1. Al(111) surface carrying 21.8 adsorbed fluorine atoms per nm², with no termination before adsorption, 0.83 nm² cell: r²SCAN+rVV10 (remark: a rebuilt layer, which a real surface needn't reach) mean F-Al bond length for added F bonded to 2 Al 1.816 Å